Calculated properties

- nickel(001) coating on rhombohedral perovskite-type lanthanum aluminate (11−20): r2SCAN+rVV10 with HSE06 band edges n-type barrier height 1.57 eV
- hexagonal Mo2GaC(0001)/trigonal CaMg2Sb2(0001): r2SCAN+rVV10 (remark: this method failed a lab check: work of separation) work per unit area to separate the interface into two free surfaces 2.30 J m⁻²
- tetragonal Zr3Si(100)/tetragonal Sr2ZnN2(001): r2SCAN+rVV10 (remark: this method failed a lab check: work of separation) work per unit area to separate the interface into two free surfaces 2.16 J m⁻²
- film of β-Mo2N(101) on monoclinic ScAl3N4(010) [wurtzite (11-20)]: r2SCAN+rVV10 with HSE06 band edges (remark: this method failed a lab check: a barrier's change between two metals on one substrate) n-type barrier height 2.14 eV, p-type barrier height 2.90 eV